DFT results

[optB88-vdW//r²SCAN+rVV10] bare W(110) surface, reaction Mo(cht)(CO)3 → C10H7MoO3* + H* (by C-H scission; Mo(cht)(CO)3 = tricarbonyl(cycloheptatriene)molybdenum) at a full inhibitor layer of butanal (bound by butanal → C4H7O* + ½ H2; 4.0 per nm²), less one molecule per cell,, in-plane cell area 1.48 nm² (remark: not checked against measurements; the inhibitors move aside, over an unknown barrier): E_TS relative to the separated reactants = -0.01 eV, energy barrier with respect to the adsorbed state = 2.50 eV, ΔE_TS = E_TS(with inhibitor) − E_TS(without inhibitor), best site on each surface = 4.70 eV
[transition-state theory on optB88-vdW//r²SCAN+rVV10] amorphous SiO2 surface with an OH density of 4.1 nm⁻², reaction O-[C10H23Si]* + Hf(NMe2)4 → O-Hf(NMe2)3* + [C10H23Si]NMe2 (Hf(NMe2)4 = tetrakis(dimethylamido)hafnium) at a full inhibitor layer of (dimethylamino)dimethyl(octyl)silane (bound by SiMe2(nOct)(NMe2) + H* → SiC10H23* + C2H7N; 2.8 per nm²), 1.45 nm² supercell, gas pressure 10 Pa (remark: not checked against measurements; one patch of a glass that a learned potential made; the slab has a lower form; with estimated vibrations): log10(k/s⁻¹) from the adsorbed state at 250 °C = -19.5
[HSE06-D3(BJ)//r²SCAN+rVV10] aminated m-HfO2(001) with 3.8 bridging NH2/nm² and 3.8 bridging OH/nm², reaction Ru(EtCp)2 → Ru(EtCp)* + EtCp* (Ru(EtCp)2 = bis(ethylcyclopentadienyl)ruthenium), in-plane cell area 1.06 nm² (remark: not checked against measurements; the slab has a lower form): reaction energy with the products still adsorbed and the surface annealed, referenced to the separated reactants = 1.74 eV
[transition-state theory on optB88-vdW//r²SCAN+rVV10] bare Ru(0001) surface, reaction Hf(NMe2)4 → Hf(NMe2)3* + NMe2* (Hf(NMe2)4 = tetrakis(dimethylamido)hafnium) at a full inhibitor layer of pentanenitrile (bound by BuCN → C5H8N* + ½ H2; 2.5 per nm²), 1.57 nm² supercell, gas pressure 10 Pa (remark: not checked against measurements; an unconfirmed saddle; the inhibitors move aside, over an unknown barrier; with estimated vibrations): log10(k/s⁻¹) from the adsorbed state at 250 °C = -4.3
[transition-state theory on r²SCAN+rVV10] bare Cu(111) surface, reaction Ru(PhEt)(Et-chd) → Ru(PhEt)* + Et-chd* (Ru(PhEt)(Et-chd) = (1-ethyl-1,4-cyclohexadiene)(ethylbenzene)ruthenium) at a full inhibitor layer of butanethiol (bound by BuSH → C4H9S* + ½ H2; 6.1 per nm²), less one molecule per cell,, 1.48 nm² supercell, gas pressure 10 Pa (remark: not checked against measurements; a surface atom is drawn up, over an unknown barrier; from a constrained structure, not a true saddle; its electronic state is in doubt; the final products' energy is unknown; the inhibitors move aside, over an unknown barrier; with estimated vibrations): log10 of the net turnover frequency in s⁻¹ at 150 °C, neglecting competing reactions = -45.0, log10 of the net turnover frequency in s⁻¹ at 250 °C, neglecting competing reactions = -36.3, log10 of the net turnover frequency in s⁻¹ at 350 °C, neglecting competing reactions = -30.3
[transition-state theory on optB88-vdW//r²SCAN+rVV10] clean TiN(100) surface, reaction Ru(EtCp)2 → C14H17Ru* + H* (by C-H scission, on the surface's metal atoms; Ru(EtCp)2 = bis(ethylcyclopentadienyl)ruthenium) at a full inhibitor layer of CF3C2H4SH (bound by CF3C2H4SH → C3H4SF3* + ½ H2; 5.6 per nm²), 1.78 nm² supercell, gas pressure 10 Pa (remark: not checked against measurements; from a constrained structure, not a true saddle; with estimated vibrations): Arrhenius activation energy for reaction from the adsorbed state (250 °C) = 6.70 eV, log10(k/s⁻¹) from the adsorbed state at 250 °C = -51.0, base-10 logarithm of the reactive sticking coefficient, 250 °C = -61.3